Computed values

[r2SCAN+rVV10] bare GaAs(110), reaction H2S → SH* + H* (dissociative adsorption), 1.35 nm² cell: H-As bond length of the newly formed bond in the product = 1.51 Å, S-Ga bond length of the newly formed bond in the product = 2.23 Å